Cl substituting for O (next to 2 Y) in BaY2O4 [Cmcm] (1 in 16) was studied in HSE06, where its calculated largest spacing between adjacent energy levels near the Fermi level equals 4.111 eV and its calculated highest occupied to lowest unoccupied eigenvalue gap equals 0.000 eV.
a GaInNAs(11-20) slab [R3m, No. 160] (7.4 Å film) was studied in LDA (remark: doubtful: it includes the strain energy of another functional's geometry), where its surface formation energy equals 0.42 J/m2.
Within TASK, a neutral tungsten-on-molybdenum antisite defect (WMo) in MoWSSe3 [P21/m, No. 11] (24-atom cell) is found to have a calculated largest spacing between adjacent energy levels near the Fermi level of 1.232 eV and a calculated highest occupied to lowest unoccupied eigenvalue gap of 1.232 eV.
A platinum dopant on a palladium site (PtPd) in PdCo5 [P-3m1, No. 164] (25% Pt) was studied in BLYP, where its average DOS within approximately ±0.4 eV of the Fermi level equals 1.001 states/eV per atom, its spin polarization ratio near the Fermi energy equals -51.13 %, its total spin moment per cell equals 33.17 μ_B and its largest single-site spin moment (m_max) equals 1.733 μ_B.
BaCu4P2 [P2/m] was studied in r²SCAN, where its average DOS within approximately ±0.4 eV of the Fermi level equals 0.338 states/eV per atom.
Within PBEsol, an AgTa8(110) slab [I4/mmm, No. 139] (13.6 Å film) is found to have a surface formation energy of 2.95 J/m2.
Within GW (G₀W₀@r2SCAN), Bi substituting for As in CaMn2As2 [P-3m1] (1 in 12) is found to have a calculated largest spacing between adjacent energy levels near the Fermi level of 0.747 eV and a calculated highest occupied to lowest unoccupied eigenvalue gap of 0.747 eV.
Within r2SCAN+rVV10, Ag2AuMg3 [P4/mmm, No. 123] is found to have a calculated E_gap of 0.00 eV.